Calculated properties

WC predicts that orthorhombic TiGa in No. 38 (remark: doubtful: it includes the strain energy of another functional's geometry) has an energy relative to the P4/mmm phase of 70.66 meV/atom. HISS predicts that orthorhombic Ti₂Ru in No. 63 (remark: doubtful: it includes the strain energy of another functional's geometry) has an energy relative to the P4/mmm phase of -27.70 meV/atom. PET-OMAD-S (machine-learned potential) predicts that orthorhombic RhPt in No. 59 has an energy relative to the P4/mmm phase of -0.54 meV/atom. rSCAN gives tetragonal Mg₃BN₃ in No. 123 (optimization started from an orthorhombic Pmmm cell) an energy relative to the P4/mmm phase of 0.00 meV/atom. HSE06 predicts that TaRh in P2/m (remark: doubtful: it includes the strain energy of another functional's geometry) has an energy relative to the P4/mmm phase of 21.41 meV/atom. EAM (force field) predicts that L12 NiAu₃ has an energy relative to the P4/mmm phase of -1.95 meV/atom. LDA gives rhombohedral ScHfN₂ in No. 166 (remark: doubtful: it includes the strain energy of another functional's geometry) an energy relative to the P4/mmm phase of 6.70 meV/atom. PBEsol predicts that rhombohedral Sr₂SSe in No. 160 has an energy relative to the P4/mmm phase of 75.38 meV/atom. RPA@r2SCAN predicts that cubic TaNbMo₂ in No. 216 has an energy relative to the P4/mmm phase of 68.08 meV/atom. PBEsol+D3(BJ) gives rhombohedral MgZnO₂ in No. 166 an energy relative to the P4/mmm phase of 4.43 meV/atom. PET-OMat-S (machine-learned potential) gives orthorhombic Nb₃In in No. 65 an energy relative to the P4/mmm phase of 61.39 meV/atom. LDA gives monoclinic SrTa₂O₆ in No. 12 an energy relative to the P4/mmm phase of 69.23 meV/atom. HSE06 gives TaPt in Cmcm (remark: doubtful: it includes the strain energy of another functional's geometry) an energy relative to the P4/mmm phase of 71.02 meV/atom. HISS gives Ta3Ru in Fm-3m (remark: doubtful: it includes the strain energy of another functional's geometry) an energy relative to the P4/mmm phase of 156.3 meV/atom. r2SCAN predicts that rhombohedral Sr₂SeTe in No. 160 has an energy relative to the P4/mmm phase of 53.16 meV/atom.